Computed values

PBE0 run on CaHF (calcium fluoride hydride) (space group F-43m) finished: computed smallest direct gap = 7.722 eV